Task: estimate the r2SCAN+rVV10 result for HfCl4 adsorbed on Br-terminated Si(100)-(2×1) with one Br per dimer atom (molecularly adsorbed at 0.85 per nm²).
Answer: shortest adsorbate-surface Hf(ads)···Br(surf) contact (non-bonded) 3.80 Å and largest change in Hf-Cl bond length on adsorption 0.011 Å